Simulation summary

crystal	symmetry	system	functional	remark	maximum zone-center phonon frequency (no LO-TO splitting) [cm^-1]
Rb2PtSe2	Immm	+3.6% biaxial strain in the (100) plane	PBEsol	without LO-TO splitting	218
trigonal Zr<sub>2</sub>Se<sub>3</sub>Te	P3m1	same cell size and shape as Pt<sub>2</sub>Se<sub>3</sub>Te	r2SCAN+D3(BJ)	without LO-TO splitting	263